Computed values

r2SCAN+rVV10 run on Cs2 F1 I5 Pa1 (space group I4mm) finished: electron effective mass for density of states calculations = 21 m_e, effective density of states for electrons at T = 300 K = 2.4e+21 cm⁻³, ΔE to next CB (same spin) = 0.00 eV, DOS effective mass m*_DOS (holes) = 20 m_e, valence band effective density of states N_v at 300 K = 2.3e+21 cm⁻³, ΔE to next VB (same spin) = 1.58 eV
r2SCAN+U run on Ce2 O5 Ra1 V1 (space group Immm) finished: electron effective mass for density of states calculations = 1.3 m_e, effective density of states for electrons at T = 300 K = 3.8e+19 cm⁻³, ΔE to next CB (same spin) = 0.25 eV, effective hole mass = 8.4 m_e, DOS effective mass m*_DOS (holes) = 9.4 m_e, valence band effective density of states N_v at 300 K = 7.2e+20 cm⁻³
r2SCAN+U run on Ba2CaFeV2F14 (space group C2/c) finished: electron effective mass for density of states calculations = 27 m_e, effective density of states for electrons at T = 300 K = 3.5e+21 cm⁻³, ΔE to next CB (same spin) = 0.00 eV, separation between the spin-up and spin-down conduction band minima = 1.28 eV, DOS effective mass m*_DOS (holes) = 25 m_e, valence band effective density of states N_v at 300 K = 3.2e+21 cm⁻³
r2SCAN+rVV10 run on Br1 Cd1 Cl4 Ga1 (space group C2/m) finished: electron effective mass for density of states calculations = 0.56 m_e, effective density of states for electrons at T = 300 K = 1e+19 cm⁻³, spacing of the two lowest CBs = 0.62 eV, effective hole mass = 2.1 m_e, DOS effective mass m*_DOS (holes) = 4.5 m_e, valence band effective density of states N_v at 300 K = 2.4e+20 cm⁻³
r2SCAN+rVV10 run on As1 Ba1 Cu1 (space group P213) finished: electron effective mass for density of states calculations = 2.6 m_e, effective density of states for electrons at T = 300 K = 1.1e+20 cm⁻³, spacing of the two lowest CBs = 0.00 eV, effective hole mass = 1.0 m_e, DOS effective mass m*_DOS (holes) = 4.3 m_e, valence band effective density of states N_v at 300 K = 2.2e+20 cm⁻³
r2SCAN+U run on CuCr2PaO8 (space group I-4m2) finished: electron effective mass for density of states calculations = 2.0 m_e, effective density of states for electrons at T = 300 K = 7e+19 cm⁻³, ΔE to next CB (same spin) = 0.10 eV, effective hole mass = 11 m_e, DOS effective mass m*_DOS (holes) = 6.5 m_e, valence band effective density of states N_v at 300 K = 4.2e+20 cm⁻³
DFT-r2SCAN run on Mg2Pt3O8 (space group R-3m) finished: electron effective mass for density of states calculations = 3.1 m_e, effective density of states for electrons at T = 300 K = 1.4e+20 cm⁻³, spacing of the two lowest CBs = 0.38 eV, effective hole mass = 2.7 m_e, DOS effective mass m*_DOS (holes) = 8.6 m_e, valence band effective density of states N_v at 300 K = 6.3e+20 cm⁻³
DFT-r2SCAN run on Ba2InPuO6 (space group P-1) finished: electron effective mass for density of states calculations = 25 m_e, effective density of states for electrons at T = 300 K = 3.1e+21 cm⁻³, ΔE to next CB (same spin) = 0.15 eV, separation between the spin-up and spin-down conduction band minima = 0.48 eV, effective hole mass = 3.8 m_e, DOS effective mass m*_DOS (holes) = 3.3 m_e
DFT-r2SCAN run on Mn1 Se1 (space group R-3m) finished: electron effective mass for density of states calculations = 3.1 m_e, effective density of states for electrons at T = 300 K = 1.4e+20 cm⁻³, ΔE to next CB (same spin) = 0.11 eV, effective hole mass = 0.49 m_e, DOS effective mass m*_DOS (holes) = 0.83 m_e, valence band effective density of states N_v at 300 K = 1.9e+19 cm⁻³
DFT-r2SCAN run on KZn(HSO4)(SO4)·2H2O (space group P1) finished: electron effective mass for density of states calculations = 0.53 m_e, effective density of states for electrons at T = 300 K = 9.7e+18 cm⁻³, spacing of the two lowest CBs = 2.36 eV, effective hole mass = 14 m_e, DOS effective mass m*_DOS (holes) = 12 m_e, valence band effective density of states N_v at 300 K = 1.1e+21 cm⁻³
r2SCAN+rVV10 run on Ba2 S2 Te2 Zr1 (space group I4/mmm) finished: electron effective mass for density of states calculations = 0.98 m_e, effective density of states for electrons at T = 300 K = 2.4e+19 cm⁻³, spacing of the two lowest CBs = 0.67 eV, effective hole mass = 0.44 m_e, DOS effective mass m*_DOS (holes) = 0.44 m_e, valence band effective density of states N_v at 300 K = 7.4e+18 cm⁻³
r2SCAN+U+rVV10 run on Cl6 Co1 Pu1 Rb1 (space group C2) finished: electron effective mass for density of states calculations = 19 m_e, effective density of states for electrons at T = 300 K = 2.1e+21 cm⁻³, ΔE to next CB (same spin) = 0.01 eV, separation between the spin-up and spin-down conduction band minima = 1.66 eV, DOS effective mass m*_DOS (holes) = 24 m_e, valence band effective density of states N_v at 300 K = 2.9e+21 cm⁻³